Simulation summary

At the r2SCAN meta-GGA level, a neutral vacancy on the sulfur sublattice in O3-type sodium thiochromite (28-site supercell) shows a mean outward shift of the defect site's first shell of neighbours of 0.034 Å and a largest shift of a host atom of 0.042 Å.
According to DFT (PBEsol), L21 NbRu₂Al has a density of states within about 0.2 eV of the Fermi level of 0.081 states/eV per atom.
At the DFT (PBEsol) level, the (110) surface of CsCl-type SiRu (Pm-3m) (6.2 Å film) shows a density of states within about 0.2 eV of the Fermi level of 0.530 states/eV per atom.
At the HSE06@PBE level, β-silver aluminium oxide shows a calculated smallest direct gap of 2.584 eV.
According to WC, neutral interstitial hydrogen in zinc orthosilicate-II (28-site supercell) (remark: doubtful) has a net spin moment of the cell of 0.000 μB and a largest spin moment on one atom of 0.000 μB.
According to DFT-LDA, a MnSiSb₂(112̄0) slab (P3m1) (4.0 Å thick) has a net magnetic moment of 1.23 μB/atom.
According to PBE+D4, Zn₂SSe (P3m1) (remark: doubtful: it includes the strain energy of another functional's geometry) has a formation energy of -0.80 eV/atom.
At the HSE06@PBE level, SrBe₃O₄ (P6̄2c) shows a calculated widest gap near the Fermi level of 5.639 eV and a calculated gap between filled and empty levels of 5.639 eV.
At the PBE+D3(BJ) level, a BaCdSbF(100) slab (P4/nmm) (7.0 Å thick) shows an electron affinity of 2.73 eV.
At the DFT (PBEsol) level, a neutral vacancy on the selenium sublattice (site 2 of 5) in TeSe₅ (P1) (tellurium-rich, 30 atoms/cell) shows a formation energy of 0.92 eV.
According to rev-vdW-DF2, Mo substituting for Ta in CrTaSe4 (P-6m2) (1 in 4) (remark: doubtful) has a lattice constant a of 3.317 Å, a lattice constant c of 12.71 Å, a mean distance from the doped site to its 6 nearest neighbours of 2.551 Å and a change in volume per atom of -1.254 %.
At the r2SCAN+rVV10 level, Bi substituting for Ti in Hf3TiS5Se3 (P3m1) (1 in 4) (remark: doubtful: it includes the strain energy of another functional's geometry) shows a substitution energy of 3.91 eV.
At the GLLB-SC level, a LiAgF₂(110) slab (I4̄2d) (3.7 Å thick) shows a calculated band gap of 5.73 eV.
According to DFT (PBEsol), the (001) surface of NiS (Fm-3m) (11.6 Å film) has a surface energy of 0.53 J/m2.
According to revPBE+D3, MgIn₂Sn (Cmmm) (remark: doubtful: it includes the strain energy of another functional's geometry) has an energy of mixing from In3Sn and Mg3Sn in the Cmmm structure of -58.28 meV/atom.
When InP (F-43m) is measured, the surface energy is 0.86 J/m² ((110) face, fracture surface energy). At the DFT-LDA level, the (10-10) surface of wurtzite InP (P63mc) (14.6 Å film) shows a surface energy of 0.71 J/m2.